Simulation summary

We ran HSE06 ΔSCF on a C atom (bonded to 3 Si at 1.78 to 1.79 Å; 1.9 Å from the defect's centre; 6.4 Å into the 4H-SiC from the interface at the Si face (0001) of 4H-SiC) at a Si vacancy (charge -2; 5.8 Å into the 4H-SiC from the interface at the Si face (0001) of 4H-SiC) in a stack of SiO2 on the polar faces of 4H-SiC (remark: atoms' shifts narrowly missed their lab check; one small model of the interface) and found that its ΔEB(C 1s) relative to the mean EB inside the 4H-SiC without the defect is -2.70 eV.

We ran GGA-PBEsol on a single Ru atom adsorbed on a pseudomorphic Zn bilayer on Cu(100) (remark: the same calculation in r2SCAN+rVV10 missed its lab check on metal adatoms; a lower site may have been missed; the adatom is metastable, as it's lower once it enters or rearranges the surface; the adatom is partly embedded, or the surface buckles under it; the added element's arrangement is assumed) and found that its adsorption energy referenced to the isolated gas-phase atom (negative if bound) is -5.556 eV.

When N on O's site next to N on O's site in rutile GeO2 in P42/mnm (charge -1, spin 1/2, about C1 symmetry, nucleus: N with 3 Ge at 1.90 to 1.92 Å, part of the defect and with the most spin) is calculated with HSE, the ¹⁴N isotropic hyperfine coupling constant is 32.8 MHz, the axial part b of the ¹⁴N hyperfine interaction (A∥ = a_iso + 2b) is 40.4 MHz, the quadrupolar coupling constant CQ for nitrogen-14 is 3.49 MHz, the ηQ is 0.25, the N↑ − N↓ in the atom's Voronoi cell is 0.845 electrons and the local s-channel spin population (PAW-sphere projection) is 0.022 electrons.

When a (111)-oriented surface of NiGa in No. 221 (16.6 Å slab model cleaved along a stepped path, 4.07 Å by 7.05 Å cell, Ni atom 1.25 Å deeper than the atom nearest the vacuum) is calculated with r²SCAN, the partial charge from Bader analysis is -0.36 e and the closest Ni-Ga contact is 2.451 angstrom.

When Fe on Ti's site in rutile TiO2 in P42/mnm (net spin 3 μB at charge +1 and 4 μB at charge 0) is calculated with r²SCAN (remark: one charge is never the lowest (negative U); the spin is unsure; depends on the cell's size; the host also self-traps holes; such energies were too low in their lab check), the vertical photoionization energy for hole emission from charge state +1 is 1.33 eV.

We ran LAK on r²SCAN+rVV10 geometries on substitutionally doped 2H-MoSe₂ (P63/mmc, F on Se, site fraction 6.25%, N_F = 2.0×10²¹ cm⁻³) (bulk van der Waals crystal, ordered neutral dopants, lattice fixed at undoped-host r2SCAN+rVV10 values, m (Cs) site, without spin-orbit coupling) (remark: not checked against measurements; another form is close in energy, and other methods may prefer it) and found that its atom-projected weight of F at the conduction band edge EC is 2.0 % and its conduction band edge spin splitting (minority minus majority) is 0.019 eV.

When the dissociation of adsorbed CH₃CH₂OH into adsorbed CH₃CH₂O and H on CH₂CHCH₂-precovered Ru(0001) (2.9 CH₂CHCH₂ per nm²) (1.02 nm² of surface per periodic cell) is calculated with optB88-vdW//rev-vdW-DF2 (remark: the same calculation in rev-vdW-DF2 missed its lab check on clean surfaces' barriers), the Ea from the adsorbed reactant is 0.43 eV and the reverse barrier height, Eb,rev, from products at infinite separation on the surface is 1.12 eV.

When the gas-phase reaction [In(NMe2)3]2 → 2 In(NMe2)3 is calculated with a collision-limit estimate on ωB97M(2)//PBE0-D3(BJ) (remark: not checked against measurements), the log₁₀ of the upper-bound high-pressure-limit rate coefficient in s⁻¹ at 200 °C is -2.5, the log₁₀ of the upper-bound high-pressure-limit rate coefficient in s⁻¹ at 300 °C is 1.3 and the log₁₀ of the upper-bound high-pressure-limit rate coefficient in s⁻¹ at 400 °C is 4.0.

When Cr_Zn in wurtzite zinc(II) oxide (q = +2, S = 2/2, n_def = 1×10²⁰ cm⁻³, without phonon–carrier scattering, orientational average) is calculated with HSE06 (partly with r²SCAN force constants) + T-matrix and Boltzmann transport (remark: the same calculation in r2SCAN missed its lab check on dopants that give free carriers; the defect's scattering is probably a little low; leaves out scattering by the defect's spin or reorientation), the κL (300 K, defect IFC perturbation only) is 40.5 W m-1 K-1.

When an O atom (bonded to 3 In at 2.00 to 2.04 Å) in amorphous In-Ga oxide (In:Ga = 2:1) (defect-free, quenched sample 8) is calculated with HSE06 on r²SCAN geometries (remark: such values missed their lab check; a learned potential made the glass), the C_Q(¹⁷O) is 5.38 MHz.

We ran r²SCAN on interstitial Cl in amorphous Ga-Zn-O with an Ga/Zn atomic ratio of 1/1 (where at charge -1 it settles as chloride, Cl forming 2.34 Å and 2.34 Å bonds to Zn, Fermi level at the bottom of the conduction band, ½Cl₂ as the reference state) (remark: a learned potential made the glass; not checked against measurements; one site in one model) and found that its E_form, charge state -1 is -1.19 eV.

We ran r²SCAN on HSE06 geometries on the Hf_Al–Hᵢ pair in α-aluminium oxide (charge +1, spin 1/2, about C1 symmetry, nucleus: O with 3 Al at 1.85 to 2.00 Å and 1 Hf at 1.99 Å, 2.33 Å from the atom with the most spin) (remark: this charge is never the stable one) and found that its ¹⁷O CQ is 2.40 MHz and its N↑ − N↓ in the atom's Voronoi cell is 0.022 electrons.

We ran r²SCAN+rVV10//rev-vdW-DF2 on the reaction Ir(hfac)(CO)2* + H* → Ir(CO)2* + Hhfac* on Ir(211) (Hhfac: hexafluoroacetylacetone (enol), hfac: hexafluoroacetylacetonate) (remark: the same calculation in rev-vdW-DF2 missed its lab check; the path may rise further; only an estimate, as no saddle converged) and found that its activation barrier from reactants adsorbed at infinite separation is 1.40 eV.

We ran r²SCAN on a Ga atom (bonded to 5 O; 3.21 Å from the defect) at an O vacancy (charge +2; the missing O was bonded to 3 Ga; nearest metals Ga at 1.8 Å, Ga at 2.0 Å, Ga at 2.3 Å, Ga at 2.5 Å and Ga at 3.2 Å) in amorphous In-Ga oxide (In:Ga = 1:5) (remark: not checked against measurements; a learned potential made the glass; includes a lasting rearrangement of the glass; without the cell's charged background, about 0.2 eV higher per unit of positive charge; with the core hole its sign may differ) and found that its initial-state gallium 1s core-electron binding energy minus its mean value in the film without defects is 0.52 eV and its initial-state chemical shift of the Ga 1s XPS binding energy from the same atom's defect-free value is 0.21 eV.

We ran r²SCAN with HSE06 band edges on Cu_Zn in cubic zinc(II) sulfide (remark: a further charge may be stable; this method missed its lab check) and found that its maximum stable charge state is 0.00 e and its lower end of the stable charge-state range is -1 e.

We ran RPBE-D3//r²SCAN+rVV10 on Ta(NtBu)(NEt2)3 adsorbed on Si(111), with one CH3 on each top Si atom (undissociated, 0.65 molecules/nm²) (remark: not checked against measurements) and found that its electronic adsorption energy ΔE_ads, exothermic negative is -0.77 eV.

We ran HSE06 on r²SCAN geometries on an O atom (bonded to 2 In, 1 Ga and 1 Zn; 3.93 Å from the defect) at interstitial H (charge -1; as a hydroxyl; nearest metals Ga at 2.4 Å, Ga at 2.5 Å, In at 2.6 Å, In at 2.9 Å and Ga at 3.3 Å) in amorphous indium gallium zinc oxide with an atomic ratio of In:Ga:Zn = 3:2:1 (remark: such values missed their lab check; a learned potential made the glass; metals trap two of the electrons, and in HSE06 such forms are almost never as stable as charge +1) and found that its C_Q(¹⁷O) is 3.22 MHz.

When a near-interface Ge dangling bond backed by three Ge, GeO₂ on Ge(001) (1.5 Å into the Ge from interface 2, total charge 0, reaction: Ge• + HF → Ge-F + H) is calculated with r²SCAN+rVV10 + transition-state theory with a kT/h prefactor (remark: one path at one site in one model; the released atom ends up bonded, not free; not checked against measurements), the log10 of the ZPE-corrected forward rate constant in s⁻¹ at 125 °C is -4.5, the log10 of the ZPE-corrected forward rate constant in s⁻¹ at 400 °C is 2.8, the base-10 logarithm of the reverse rate constant (s⁻¹) including zero-point energy at 125 °C is 8.4 and the base-10 logarithm of the reverse rate constant (s⁻¹) including zero-point energy at 400 °C is 10.5.

We ran r²SCAN on a substrate-free layer, 2.96 nm thick, parallel to the (101) plane of Al₃Hf in No. 139 (D0₂₂ structure, 33 atomic layers, Al-terminated on both faces with the cut 0.90 Å above the next Al layer, 300 K, current along [010], projected on atomic spheres) (remark: partly reconstructed from the ideal cut) and found that its fraction of the ballistic conductance carried by layer 7 from the top (Hf) is 8.8 %, its fraction of the ballistic conductance carried by layer 8 from the top (Al) is 1.0 %, its fraction of the ballistic conductance carried by layer 9 from the top (Al) is 1.1 %, its fraction of the ballistic conductance carried by layer 10 from the top (Al) is 0.9 %, its fraction of the ballistic conductance carried by layer 11 from the top (Hf) is 9.5 % and its fraction of the ballistic conductance carried by layer 12 from the top (Al) is 1.0 %.

We ran PBEsol ΔSCF on r²SCAN+rVV10 geometries on a Zr atom (in C7H12NZr; bonded to H, N and 5 C, and to 2 O of the surface) of the adsorbed product of the step O-Zr(C5H5)(NMe2)2* → O-ZrH(C5H5)(NMe2)* + MeN=CH2 (earlier: ZrCp(NMe2)3 binds at O-H and loses NMe2 as HNMe2) on hydroxylated m-ZrO₂(-111) slab with 4.5 bridge-bonded OH per nm² of surface (adsorbate coverage of 0.75 per nm²) (remark: its lab check passed, but had no case like this; the product may have lower forms; less sure for a transition metal in a compound) and found that its ΔBE(Zr 3d5/2) vs. the substrate peak is -0.61 eV.

We ran HSE06 on r²SCAN geometries on an O atom (bonded to 2 In and 2 Ga; to 2 In and 1 Ga without the defect; 3.44 Å from the defect) at interstitial H (charge +1; as a hydroxyl; nearest metals Zn at 2.3 Å, In at 2.6 Å, In at 2.6 Å, In at 2.6 Å and In at 3.0 Å) in amorphous In-Ga-Zn oxide (In:Ga:Zn = 3:1:1) (remark: such values missed their lab check; a learned potential made the glass; the structure isn't a minimum in HSE06; includes a lasting rearrangement of the glass) and found that its C_Q(¹⁷O) is -3.96 MHz.

We ran ωB97X-D3(BJ) on the product complex of the gas-phase protolysis Ru(CH3)Cp(CO)2 + HI → Ru(CH3)I(CO)2 + CpH (singlet spin state) and found that its entropy minus the summed entropies of the isolated reactants, all at 1 bar and 298 K is -152.5 J/(mol K) and its Hirshfeld charge of the first reactant fragment is 0.24 e.

When vacancy-mediated Sb diffusion in niobium disilicide in No. 180 (Si sublattice, paired with V_Si, rich limits at the elemental references or the onset of spontaneous vacancy formation, other compounds not considered) is calculated with PBEsol on r²SCAN geometries (remark: the same calculation in r2SCAN missed its lab check; diffusion in real samples may be far faster), the Ea for diffusion, equilibrium cv, Nb-rich is 2.34 eV and the Ea for diffusion, equilibrium cv, Si-rich is 3.33 eV.

We ran HSE06 on r²SCAN geometries on an In atom (bonded to 5 O at 2.08 to 2.24 Å) in amorphous indium gallium oxide with an atomic In:Ga ratio of 1:1 (defect-free quenched configuration #7) (remark: such values missed their lab check, which had only other elements; a learned potential made the glass; the sign means little, as η is near 1) and found that its nuclear quadrupole interaction constant C_Q(¹¹⁵In) is 246 MHz.

We ran HSE06 ΔSCF on r²SCAN+rVV10 geometries on an N atom (in C2H10N3Si; bonded to 2 H and N) of the adsorbed product of the step N-SiH(NMe2)2* + N2H4 → N-SiH(NMe2)(NHNH2)* + HNMe2 (earlier: SiH(NMe2)3 binds at N-H and loses NMe2 as HNMe2) on β-Si₃N₄(0001) surface with 6.0 NH₂ and 6.0 NH groups per nm² (adsorbate coverage of 0.67 per nm²) (remark: its lab check passed, but had no case like this; the product may have lower forms) and found that its N 1s core ionization energy (relative to the vacuum level of the surface with no adsorbate, calibrated using one experimental peak) is 403.82 eV and its ΔBE(N 1s) vs. the substrate peak is 3.38 eV.

We ran r²SCAN on B migration by the interstitial mechanism in V in Im-3m (at the highest saddle for diffusion in three dimensions, B next to 8 V) (remark: run without spin, though r2SCAN would give the crystal moments) and found that its ħω of B (softer of two modes perpendicular to the path, fixed host) is 83 meV and its energy ħω of the higher of the two B modes transverse to the diffusion path (frozen lattice) is 83 meV.

We ran r²SCAN+rVV10 on a neutral S atom on C's site in clean diamond(001)-2×1 (cell cross-section 1.01 nm² parallel to the surface) (remark: a carrier lies partly on the slab's underside; a structure isn't fully relaxed; its electronic state is in doubt; the reference's carrier lies at the surface, so it depends on that one's depth) and found that its average bond length between S in the second atomic layer and its host neighbors is 1.72 angstrom.

When Zr on W's site next to a vacancy of W in W in Im-3m (in the lowest form on its migration path) is calculated with RPBE (remark: the same calculation in PBEsol missed its lab check), the lowest eigenvalue of the elastic dipole tensor (positive for lattice expansion) is -5.4 eV, the P2, elastic dipole tensor eigenvalue with P1 ≤ P2 ≤ P3 (positive for expansion) is 0.9 eV and the highest principal component of the elastic dipole tensor, P_max (positive for expansion of the host) is 0.9 eV.

When the gas-phase ligand exchange WOCl4 + In(CH3)3 → WO(CH3)Cl3 + In(CH3)2Cl is calculated with PBE0-D3(BJ)//ωB97X-D3(BJ) (remark: not checked against measurements), the ΔH of reaction at 298 K is -60.4 kJ mol⁻¹.

When a Ga atom (bonded to 5 O; to 4 O without the defect; 2.67 Å from the defect) at interstitial H (charge -1; as a hydroxyl; nearest metals Ga at 2.4 Å, Ga at 2.7 Å, Ga at 2.7 Å, Zn at 2.7 Å and Zn at 2.7 Å) in amorphous indium gallium zinc oxide with an atomic ratio of In:Ga:Zn = 1:3:2 is calculated with r²SCAN (remark: such values missed their lab check; a learned potential made the glass; metals trap two of the electrons, and in HSE06 such forms are almost never as stable as charge +1; includes a lasting rearrangement of the glass), the ⁷¹Ga C_Q is 18.9 MHz and the asymmetry parameter η of the electric field gradient tensor is 0.85.

We ran LAK on r²SCAN geometries on a Ga atom (bonded to 4 O; to 5 O without the defect; 2.58 Å from the defect) at an O vacancy (charge 0; the missing O was bonded to 3 Ga; nearest metals Ga at 1.5 Å, Ga at 1.6 Å, Ga at 2.6 Å, Ga at 3.5 Å and Zn at 3.5 Å) in amorphous indium gallium zinc oxide with an atomic ratio of In:Ga:Zn = 1:4:1 (remark: such values missed their lab check; a learned potential made the glass) and found that its ⁷¹Ga C_Q is 39.3 MHz.

We ran HISS on a vacant O site near the interface of the HfO₂/SiO₂ stack on the (001) face of Si (depth 0.9 Å into a-HfO₂ from the second SiO₂–HfO₂ interface (interface 3), mixed 2 Hf + 1 Si coordination) (remark: one site in one model; shallow levels aren't counted; includes a wider rearrangement of the stack; its rebonding leaves an atom further out short of a bond; a lower structure may be missing) and found that its thermodynamically stable charge state with the Fermi level at the Si valence band maximum is 2 e and its stable charge state at the Si CBM is 0.00 e.